Calculated properties

Rb₂Mn₂CrS₄ (Ima2); r2SCAN; formation energy per atom: -1.21 eV atom⁻¹